DFT results

compound; theory; distance to the nearest Cu atom (at the easiest hop's saddle) [Å]; height above the clean surface's outermost atom (at the easiest hop's saddle) [Å]; Bader charge (at the easiest hop's saddle) [e]; magnitude of its Hirshfeld spin moment (at the easiest hop's saddle) [μB]
Ir/Cu(110) (single adatom, 3% biaxial tensile strain); r²SCAN+rVV10; 2.37; 1.03; -0.57; 0.14